r2SCAN on r2SCAN+rVV10 geometries predicts that 2H-MoS2 (P63/mmc) with C on 2.08% of the S sites (7.7×10²⁰ cm⁻³) (bulk layered crystal, periodic array of neutral dopants, at the undoped r2SCAN+rVV10 lattice, no spin-orbit coupling) (remark: not checked against measurements; the valence band edge is ill-defined) has a calculated mean energy of the in-gap dopant band (VBM = 0) of 0.45 eV, a calculated lowest energy of the dopant-induced band in the gap, referenced to the top of the valence band of 0.42 eV, a calculated top of the impurity band in the band gap, measured from the valence band maximum of 0.53 eV, an in-gap impurity band filling of 0.0 %, a degree of localisation on C of the impurity band in the gap of 19 % and a contribution from the neighbours of C to the impurity band in the band gap of 12 %.

r2SCAN gives substitutionally Hf-doped MgZnO2 (Pmc21, 12.5% of Zn sites, 2.6×10²¹ cm⁻³) (ordered alloy, periodic dopants in charge state q = 0, undoped lattice parameters from r2SCAN, w/o SOC) (remark: not checked against measurements; the host is distorted throughout the cell) a calculated mean energy of the in-gap dopant band (VBM = 0) of 2.61 eV, a calculated lowest energy of the dopant-induced band in the gap, referenced to the top of the valence band of 1.99 eV, a calculated top of the impurity band in the band gap, measured from the valence band maximum of 2.83 eV, an in-gap impurity band filling of 100 %, a degree of localisation on Hf of the impurity band in the gap of 2 % and a contribution from the neighbours of Hf to the impurity band in the band gap of 2 %.

TASK on r2SCAN geometries predicts that SnO2 (P42/mnm) doped on the O site at an atomic ratio S/(S + O) = 1.04% (5.7×10²⁰ cm⁻³) (supercell with periodic neutral dopants, lattice constants from r2SCAN for the undoped host, m site, no spin-orbit) (remark: not checked against measurements; another form is close in energy, and other methods may prefer it) has a calculated mean energy of the in-gap dopant band (VBM = 0) of 0.43 eV, a calculated lowest energy of the dopant-induced band in the gap, referenced to the top of the valence band of 0.42 eV, a calculated top of the impurity band in the band gap, measured from the valence band maximum of 0.45 eV, an in-gap impurity band filling of 100 %, a degree of localisation on S of the impurity band in the gap of 48 % and a contribution from the neighbours of S to the impurity band in the band gap of 3 %.

HSE06 on r2SCAN+rVV10 geometries gives silicon-doped 2H-MoSe2 (P63/mmc) at a doping level of 6.7×10²⁰ atoms/cm³ (2.08% Se-site substitution) (periodically doped bulk layered solid, neutral dopants, cell held at the pristine r2SCAN+rVV10 size and shape, no spin-orbit interaction) (remark: not checked against measurements) a calculated mean energy of the in-gap dopant band (VBM = 0) of 1.13 eV, a calculated lowest energy of the dopant-induced band in the gap, referenced to the top of the valence band of 1.11 eV, a calculated top of the impurity band in the band gap, measured from the valence band maximum of 1.27 eV, an in-gap impurity band filling of 0.0 %, a degree of localisation on Si of the impurity band in the gap of 23 % and a contribution from the neighbours of Si to the impurity band in the band gap of 26 %.